First-principles data

At the HSE06 level, ruthenium substituting for zinc (RuZn) in ZnO (charge +1, spin 5/2, about C3v symmetry, nucleus: Zn with 4 O at 1.95 to 2.01 Å, 3.3 Å from the atom with the most spin, mean of 6 alike) (remark: the isotropic part lacks core polarization) shows a ⁶⁷Zn principal hyperfine coupling constant (smallest in magnitude) of 0.16 MHz, a principal component of A(⁶⁷Zn) with the second-largest absolute value of -0.23 MHz and a principal component of A(⁶⁷Zn) with the largest absolute value of 0.55 MHz.
According to r2SCAN, an O atom (bonded to 2 In and 2 Ga; to 1 In and 2 Ga without the defect; 2.69 Å from the defect) at interstitial H (charge -1; as H on metal; nearest metals Ga at 1.7 Å, Zn at 1.7 Å, In at 3.0 Å, Ga at 3.0 Å and In at 3.2 Å) in amorphous In-Ga-Zn oxide (In:Ga:Zn = 2:2:1) (remark: not checked against measurements; a learned potential made the glass; usually not the lowest form at this charge; includes a lasting rearrangement of the glass; without the cell's charged background, about 0.2 eV higher per unit of positive charge; with the core hole its sign may differ) has an O 1s binding energy shift without final-state effects, relative to the O average in the defect-free film of 0.12 eV and an initial-state O 1s core-level binding energy shift relative to the same atom in the defect-free structure of 0.15 eV.
According to HSE06 on r²SCAN geometries, an In atom (bonded to 5 O at 2.03 to 2.42 Å) in amorphous phase of InGaZnO₄ (270 K/ps quench) (defect-free, melt-quenched sample 3) (remark: such values missed their lab check, which had only other elements; a learned potential made the glass) has a ¹¹⁵In quadrupolar coupling constant C_Q of 247 MHz.
At the RPBE ΔSCF on r²SCAN+rVV10 geometries level, a Cl atom (in BCl2; bonded to B, and to Si of the surface) of reacted BCl3 (split into BCl2 (on Co and Si) and Cl (on Co and Si)) on bare CoSi2(111), ending in a Si-Co-Si trilayer (coverage 0.91 per nm²) (remark: not checked against measurements; other products may be lower) shows a Cl 2p3/2 CLS vs. B-bonded Cl in gas-phase BCl₃ (WF of the adsorbate-free surface added) of -2.48 eV.
According to PBE0-D3(BJ), gaseous Co(hfac)3 (hfac: hexafluoroacetylacetonato) has a d(Co-O), centre to ligand of 1.871 Å, an intrinsic atomic orbital charge on the central Co of 1.35 e and an atoms-in-molecules (AIM) charge of the central Co atom of 1.58 e.
According to RPBE//r²SCAN+rVV10, an inhibitor layer of butanethiol (bound by BuSH → C4H9S* + ½ H2) on clean (111) facet of Pt (1.67 nm² surface unit cell) (remark: r2SCAN+rVV10 missed its lab check on layers' densities and losses) has a saturation coverage, until sites run out or further molecules gain over 1.7 eV less than the first of 5.4 molecules per nm².
At the PBEsol on HSE06 geometries level, calcium substituting for indium (CaIn) in bixbyite In₂O₃ (Ia3̄) (charge +1, spin 1, on the In site with 6 O at a mean 2.18 Å, about Ci symmetry, nucleus: In with 6 O at 2.14 to 2.20 Å, 2.15 Å from the atom with the most spin, mean of 2 alike) (remark: a lower, rearranged state exists; the isotropic part lacks core polarization) shows an indium-115 isotropic HFC constant of -60.5 MHz and an axial component of the ¹¹⁵In hyperfine tensor, (A∥ − a_iso)/2 of -1.00 MHz.
According to RPBE//rev-vdW-DF2, C₂H₄ on the Al/Rh-terminated (110) surface of RhAl (remark: the same calculation in rev-vdW-DF2 missed its lab check) has a surface binding energy of the adsorbate, E_b (negative if bound) of -0.45 eV and a ΔE_f [CH₄(g)/H₂(g) reference] of 1.97 eV.
According to RPBE, a pseudomorphic monolayer of Ta on W(110) (remark: the added element's arrangement is assumed) has an E_vac − E_F of 4.64 eV.
According to transition-state theory on optB88-vdW//r²SCAN+rVV10 (no better than guessing on published processes), the initial uptake of bis(2,4-dimethylpentadienyl)ruthenium with no inhibitor on bare Ru(0001) compared with AlN(0001) (0.75 ML NH₂ and 0.25 ML NH₃ on the top-layer Al sites) (precursor pressure at the surface 10 Pa) (remark: r2SCAN+rVV10 missed its lab check on sticking probabilities; first steps on ideal surfaces, not a film's selectivity; this approach missed its lab check on selectivity; uptake on AlN is rough; uptake on Ru(0001) may be too high) has a log10 of the Ru(0001)/AlN uptake rate ratio at 150 °C of 25.1, a log10 of the Ru(0001)/AlN uptake rate ratio at 250 °C of 21.2 and a log10 of the Ru(0001)/AlN uptake rate ratio at 350 °C of 18.6.
According to PBEsol, aluminum atoms randomly occupying tungsten lattice sites in tetragonal W₂N (I4₁/amd) (5% of W sites, equivalent to 3.1 per 100 total lattice sites) has a crystal density of 17.2 g/cc and a relative volume difference from the pristine crystal with the same number of sites (uncertain by 0.5 percentage points or more) of -0.3 %.
According to rev-vdW-DF2//r²SCAN+rVV10, the reaction Ru(CO)3(tmm·H)* + H2 → Ru(CO)2(tmm·H)(H2)* + CO on hydroxylated monoclinic ZrO2(-111), with 4.5 bridging OH per nm², carrying the product of O-H* + Ru(tmm)(CO)3 → O-Ru(CO)3(tmm·H)* (1.33 nm² surface unit cell) (remark: not checked against measurements; a lower path may exist; the ligand could probably leave far faster unaided) has an activation energy E_a referenced to the adsorbed state of 0.98 eV and an apparent activation energy relative to the separated reactants of 0.85 eV.